Simulation summary

compound & space group & system & theory & remark & result & experimental value \\
\hline
PdCu$_{2}$ & I4/mmm & - & TM & - & near-Fermi-level density of states (DOS, window half-width ≈ 0.2 eV) 0.285 states/eV per atom; average Fermi velocity 8.333 10⁵ m/s & - \\
hafnium germanate (HfGeO$_{4}$) & P4/nbm & (100) surface plane, 5.1 Å slab & r²SCAN & - & E$_{vac}$ − E$_{CBM}$ 3.57 eV & - \\
PdPtGe & I-4m2 & (100) surface, 9.9 Å film & LDA & doubtful: it includes the strain energy of another functional's geometry & surface energy 1.56 J/m2 & - \\
sulfur (S) & P3$_{2}$21 & Cd substitutional (CdS) (site 1 of 2), dopant: Cd, 5.56% & HSE06+D3(BJ) & - & calculated widest gap in the density of states around E$_{F}$ 2.019 eV; calculated energy of the lowest unoccupied state relative to the highest occupied state 2.019 eV & undoped S (Fddd): band gap = 2.65 eV (298 K) \\
In7AlAs3Sb5 & P3m1 & Sn substituting for Al, 1 in 4 & SOGGA & doubtful: it includes the strain energy of another functional's geometry & ΔE$_{sub}$ 0.40 eV & - \\
Ca2CoTeO6 & P21/c & (010) surface, 8.4 Å film & HSE06 & - & nearest-neighbor distance averaged over all atoms 1.933 Å; z$_{max}$ − z$_{min}$ of the slab's atomic positions 7.720 Å; minimum distance between any two atoms 1.698 Å & - \\
In$_{2}$Ga$_{5}$Sb$_{7}$ & P1 & Sn replacing Sb (SnSb) (site 5 of 7), substituted fraction x = 1/14 & optB86b-vdW & doubtful: it includes the strain energy of another functional's geometry & ΔE$_{sub}$ 0.46 eV & - \\
Ga4N3P & I-42m & neutral P-on-N antisite (site 2 of 2), 32-atom cell, from the pure elements & WC & doubtful: it includes the strain energy of another functional's geometry & E$_{f}$ 2.00 eV & - \\
Ti$_{4}$Si$_{3}$Ge & P2/m & - & HSE06 & - & ΔH$_{f}$ -0.55 eV atom⁻¹ & - \\
Ta$_{4}$NbW$_{5}$ & Cmmm & - & GGA-PBEsol & - & compression modulus 259 GPa & - \\
oP10-chromium tetraboride & - & - & r2SCAN+rVV10 & - & near-Fermi-level density of states (DOS, window half-width ≈ 0.2 eV) 0.076 states/eV per atom & - \\
Mg2CdZnO4 & Cm & neutral Cd-on-Zn antisite, 32-atom cell, from the pure elements & HSE06 & doubtful: it includes the strain energy of another functional's geometry & E$_{f}$ 1.30 eV & - \\
Nb$_{3}$WMo$_{2}$ & Cmmm & neutral Nb antisite on the Mo site (NbMo), 24-atom host supercell, chemical potentials taken from the elemental phases & r2SCAN+SOC & doubtful: it includes the strain energy of another functional's geometry & E$_{f}$ 0.26 eV & - \\
In$_{4}$N$_{2}$PAs & R3m & O replacing N (ON) (site 2 of 2), substituted fraction x = 1/8 & GGA-PBEsol & - & near-Fermi-level density of states (DOS, window half-width ≈ 0.4 eV) 0.137 states/eV per atom & - \\
Nb$_{2}$Tl$_{5}$S$_{4}$Cl$_{9}$ & Immm & Pb replacing Tl (PbTl) (6-fold site), substituted fraction x = 1/10 & optB88-vdW & - & ΔE$_{sub}$ 0.96 eV & - \\
lithium selenate (Li$_{2}$SeO$_{4}$) & P4$_{1}$22 & - & GGA-PBEsol & doubtful & hole conductivity effective mass (directional harmonic mean) 2.919 m_0 & - \\
Zr$_{5}$GaSn$_{2}$ & C2/c & - & GGA-PBEsol & - & near-Fermi-level density of states (DOS, window half-width ≈ 0.4 eV) 0.946 states/eV per atom & - \\
LaPd2Au & Pmma & - & GGA-PBEsol & - & compression modulus 112 GPa & - \\
MgCo6SbAs3 & P-6m2 & neutral Co vacancy (4-fold site), 33-atom cell, from the pure elements & MACE-MPA-0 (machine-learned potential) & - & E$_{f}$ 0.02 eV & - \\
monoclinic lutetia(100) surface & - & 11.2 Å slab & HISS & - & IP 6.82 eV & - \\
ScAsS & P4/nmm & neutral S antisite on the As site (SAs), 48-atom host supercell, chemical potentials taken from the elemental phases & GGA-PBEsol & doubtful & E$_{f}$ -0.10 eV & - \\
Mg$_{3}$HgS$_{4}$ & Cmmm & As replacing S (AsS) (next to 2 Hg and 4 Mg), substituted fraction x = 1/16 & r²SCAN & doubtful: the moment doesn't fit the electron count, so bands are partly filled on this k-mesh & calculated widest gap in the density of states around E$_{F}$ 0.468 eV; calculated energy of the lowest unoccupied state relative to the highest occupied state 0.000 eV & - \\
Ba$_{2}$HfS$_{2}$Se$_{2}$(100) surface & I4/mmm & 12.3 Å slab & N12-SX & - & E$_{vac}$ − E$_{CBM}$ 3.18 eV & - \\
MgPdAu$_{6}$(100) surface & I4/mmm & 8.0 Å slab & r²SCAN & - & WF 4.69 eV & - \\